Computed values

r2SCAN+rVV10 gives PtY₂Sb in Amm2, orthorhombic a permittivity at 633 nm (ε1) of 10 and a permittivity at 633 nm (ε2) of 16. r²SCAN predicts that PtRuTi₂ in P4/mmm, tetragonal has a permittivity at 633 nm (ε1) of 5.0 and a permittivity at 633 nm (ε2) of 22.